Simulation summary

Ag2MgSiS4 (space group I-42m) | evGW0 | calculated band gap 3.18 eV
Ag2MgSiTe4 (space group I-42m) | HSE06 | calculated band gap 1.39 eV
LaSbOTe2 (space group P4/nmm) | HSE06 | calculated band gap 0.06 eV
Sr8Zr7VO24 (space group P-1) | r2SCAN0 | calculated band gap 4.43 eV
Si19Te8 (space group R3c) | r2SCANh | calculated band gap 1.56 eV
Ag16PdSn7Te16Se8 (space group Pm) | r2SCAN+rVV10 | calculated band gap 0.00 eV
Lu12Y11NbO26(O2)11 (space group P1) | HSE06 | calculated band gap 4.28 eV
BaSrO2 (space group I41/amd) | HSE06 | calculated band gap 3.80 eV
InAl2Sb3 (space group Cc) | HSEsol | calculated band gap 1.62 eV
BePt7(SO4)8 (space group P-1) | HSE06 | calculated band gap 3.81 eV
La2HgO4 (space group C2/m) | HSE06 | calculated band gap 3.80 eV
YAgGe (space group P-62m) | r2SCAN | calculated band gap 0.00 eV
CsRb2Sb2Cl9 (space group P-3m1) | HSE06 | calculated band gap 2.81 eV
HoLu7Ta8O32 (space group C2) | r2SCANh (remark: 4f levels left out) | calculated band gap 5.55 eV
NdGaTe2 (space group Pmc21) | r2SCAN+rVV10 (remark: 4f levels left out) | calculated band gap 0.00 eV
Mg3Ta2O8 (space group R-3m) | HSE06 | calculated band gap 6.01 eV
Hf7MoO16 (space group P1) | HSE06 | calculated band gap 3.07 eV
BaPb3O4 (space group P-62c) | r2SCAN+rVV10 | calculated band gap 2.41 eV
Sc2SiP (space group Cmcm) | HSE06 | calculated band gap 0.00 eV
Nd4AsS3 (space group I4/mmm) | r2SCAN+rVV10 (remark: 4f levels left out) | calculated band gap 0.00 eV
Cs3As5O9 (space group P31m) | r2SCAN | calculated band gap 3.64 eV
Lu16O16TeSe7 (space group C2/m) | r2SCANh | calculated band gap 2.78 eV
ZnGa2SnP4 (space group I-42m) | G0W0 with spin-orbit coupling | calculated band gap 2.14 eV
Pb3Ge (space group P-4m2) | r2SCAN+rVV10 | calculated band gap 0.00 eV